Calculated properties

* SnTiO$_{2}$S$_{2}$ (Cmmm): PBE E$_{form}$ -1.33 eV per atom
* SiC (I-4m2), +2% biaxial strain in the (001) plane: GFN1-xTB (tight binding) electronic density of states near the Fermi level (within about 0.2 eV) 0.292 states/eV per atom, strain energy E$_{s}$ 2.013 meV atom⁻¹, mean in-plane normal stress in the tension-positive convention 1.671 GPa
* Zn$_{2}$PH (P-6m2), at 6 GPa: PET-MAD-S 1.6 (machine-learned potential) V/N 14.9 Å3/atom
* Sb$_{2}$Se$_{2}$Te (R-3m), +3% biaxial strain in the (0001) plane: MACE-MPA-0+D3(BJ) (machine-learned potential) lowest ω$_{opt}$(Γ) (< 0 if imaginary) 60.54 cm⁻¹